First-principles data

Task: estimate the DFT-r2SCAN result for a (110)-oriented surface of Rh-Pt compound Rh₄Pt₅ (space group I4/mmm).
Answer: E_vac − EF 5.40 eV

Task: estimate the r²SCAN+U result for a (111)-oriented surface of scandium vanadium oxide ScVO₃ (space group Ibca) (on: cation).
Answer: E_ads(CO) on a metal or metalloid ion -0.69 eV

Task: estimate the r²SCANh result for Ca3TlN (space group Pm-3m).
Answer: crystal density 4.73 g/cm³ and formation energy with respect to competing phases 36 meV atom⁻¹

Q: What does r²SCAN+rVV10 give for GaSiO3 (space group P43212)?
A: The E_f is -2.37 eV atom⁻¹.

Q: What does DD-r²SCANH with spin-orbit coupling give for cubic barium thorium oxide?
A: The computed bandgap is 5.13 eV.

Q: What does DFT-r2SCAN give for a (110)-oriented surface of silver cadmium gallium telluride AgCdGaTe₃ (space group I-42d)?
A: The ionization potential is 5.43 eV.

Task: estimate the r²SCAN+U result for a neutral vacant Ni site (Va_Ni) in O'3-sodium nickel dioxide.
Answer: change in net spin moment caused by a single vacancy 0.00 μ_B

Task: estimate the DFT (LDA) result for TiGe (space group Pnma).
Answer: magnetic moment 0.00 μB/atom

Q: What does DFT-HSE06 give for rubidium tetraperoxoniobate (Rb₃Nb(O₂)₄) (space group I-42m)?
A: The computed bandgap is 4.65 eV.

Q: What does DFT-r2SCAN give for the Hf-In compound Hf₂In₅ (space group P4/mbm)?
A: The computed bandgap is 0.00 eV.

Q: What does the study of adsorption in HSE06 (starting from r²SCAN's structures) give for the Sb₂SiTi₅(100) surface (space group I4/mcm)?
A: The HSE06 adsorption energy of H is -1.289 eV, the CO adsorption energy (HSE06) is -3.28 eV and the difference in adsorption energy (H minus CO) at the HSE06 level is 1.99 eV.

Q: What does r²SCAN+rVV10 give for the Hf-Ga compound HfGa (space group P4/mmm)?
A: The crystal density is 11.54 g/cm³, the E_coh is 5.32 eV atom⁻¹ and the electronic density of states at the Fermi level N(EF) is 0.541 per eV per atom.

Q: What does DFT-r2SCAN give for the europium aluminum fluoride EuAlF₅ (space group Immm)?
A: The E_f is -3.92 eV atom⁻¹.

Task: estimate the DFT-HSE06 result for Al₂CTe (space group I-42d).
Answer: average volume per atom 18.5 Å³ per atom

Task: estimate the DFT-r2SCAN result for ordered Zr₀.₅Ti₀.₅Si (space group Pmn2₁).
Answer: G-modulus 101 GPa and tensile modulus 248 GPa

Q: What does revTPSS give for Ta5Ga2Si (space group I4/mcm)?
A: The average volume per atom is 16.1 Å³ per atom.

Q: What does DFT-r2SCAN give for the Hg₃Mg₈S₁₆SrZn₄(001) surface (space group I-4m2)?
A: The E_surf is 0.62 J m⁻².

Task: estimate the RPBE result for a (113)-oriented surface of U-Fe-Ir compound UFeIr₂ (space group P4/mmm) (slab: large).
Answer: RPBE-calculated oxygen adsorption energy ΔE_O* -1.35 eV

Task: estimate the DFT-r2SCAN result for a dilute F solute in HfAl4C4 (space group P-3m1).
Answer: heat of solution of fluorine on the carbon sublattice -4.00 eV, enthalpy of solution of F substituting for C at the solubility limit 1.03 eV and change in supercell volume on replacing one carbon atom with fluorine 2.3 Å3

Task: estimate the r²SCAN+rVV10 result for GeSc₃Te₂ (space group Immm).
Answer: G-modulus 46 GPa and tensile modulus 114 GPa

Q: What does DFT-r2SCAN give for tetragonal yttrium(III) phosphate?
A: The G-modulus is 65 GPa and the tensile modulus is 171 GPa.

Task: estimate the r²SCAN, against HSE06's band edges result for N at an interstitial site (Nᵢ) in lanthanum aluminum oxide La₃Al₅O₁₂ (space group Ia-3d).
Answer: position of the defect's donor level below E_CBM 3.38 eV, acceptor ionisation energy (EA − EV) 2.94 eV and min(ET − EV, EC − ET) for the deepest defect level 2.26 eV

Task: estimate the DFT-r2SCAN result for the Hf-Co-Ga compound HfCoGa₅ (space group P4/mmm).
Answer: average volume per atom 15.7 Å³ per atom

Task: estimate the r²SCAN+rVV10 result for AlGePo (space group P-3m1).
Answer: computed bandgap 0.53 eV

Task: estimate the G0W0 with spin-orbit coupling result for ordered Ga₁.₇₅Al₀.₂₅Se₅ (space group Cm).
Answer: computed bandgap 1.89 eV

Q: What does derived from HSE06, and from the study of doping limits (r²SCAN, against HSE06's band edges) give for the Sc-Nb-Ni-Sn compound ScNbNi₂Sn₂ (space group I-42d)?
A: The energy span from the hole-doping limit to the electron-doping limit is 1.16 eV.

Q: What does a fit to the RPA's screening (on r²SCAN's bands) give for hexagonal InGaO3 (space group P63/mmc)?
A: The inverse screening length is 1.45 Å⁻¹.

Q: What does DFT-r2SCAN give for a (100)-oriented surface of Ta-Nb-Ru compound TaNb₂Ru₃ (space group Pmma)?
A: The E_surf is 2.22 J m⁻².

Q: What does the study of a defect (r²SCAN, against HSE06's band edges) give for Cl at an interstitial site (Clᵢ) in titanium tungsten oxide Ti₃W₂O₁₂ (space group Pbcn)?
A: The mid-gap defect formation energy in the most favourable chemical-potential limit is 1.58 eV and the interstitial E_f at EF = Eg/2 (elemental chemical potential) is 0.38 eV.

Q: What does DD-r²SCANH with spin-orbit coupling give for the lutetium tungsten oxide Lu₂WO₆ (space group P2/c)?
A: The computed bandgap is 5.38 eV.

Task: estimate the DFT-r2SCAN result for BCoNY (space group P4/nmm).
Answer: G-modulus 119 GPa and tensile modulus 300 GPa

Q: What does r²SCAN+rVV10 give for Cd3ZnSe4 (space group P-43m)?
A: The crystal density is 5.56 g/cm³, the formation energy with respect to competing phases is 8 meV atom⁻¹ and the E_coh is 2.79 eV atom⁻¹.